Calculated properties

Q: What does r²SCAN+rVV10 give for AsO (P21/c)?
A: The net magnetization is 0.00 Bohr magnetons per atom.

Q: What does r²SCAN+rVV10 give for Hf2Se3 (P63/mmc)?
A: The bulk modulus B is 41 GPa.

Q: What does r²SCAN+rVV10 give for Br₆K₄Mg (No. 167)?
A: The modulus of rigidity is 11 GPa and the Young modulus is 27 GPa.

Q: What does hybrid DFT (HSE06) give for La₂O₁₂W₃ (No. 15)?
A: The E_form is -2.69 eV/atom.
Experiment gives it a formation enthalpy of -4540 kJ/mol.

Task: estimate the r²SCAN+rVV10 result for AgCaClS (No. 62).
Answer: E_form -1.64 eV/atom

Task: estimate the r²SCAN-L result for Cu₁₂Ga₃Ni (No. 229).
Answer: net magnetization 0.00 Bohr magnetons per atom

Q: What does DFT-PBEsol give for Ti7W2C6Sb2 (C2/m)?
A: The modulus of rigidity is 107 GPa and the Young modulus is 267 GPa.

Q: What does DFT (r2SCAN) give for Nb₂Ni₃Pd₃ (No. 11)?
A: The bulk modulus B is 221 GPa.

Task: estimate the DFT (r2SCAN) result for AlCd₂O₆Pa (No. 14).
Answer: density 7.97 g/cc, energy relative to the most stable decomposition products 81 meV atom⁻¹ and cohesive energy of the solid 5.54 eV/atom

Q: What does DFT (r2SCAN) give for CrO₁₆Te₇ (No. 1)?
A: The calculated E_g is 1.56 eV.

Task: estimate the hybrid DFT (HSE06) result for Ca4Sb2Se3Cl2 (R-3m).
Answer: calculated direct band gap 2.21 eV and calculated electronic band gap E_g with SOC included 1.55 eV

Q: What does r²SCAN+rVV10 give for CaSe₂Sr (No. 166)?
A: The volume per atom is 28.1 Å³ per atom.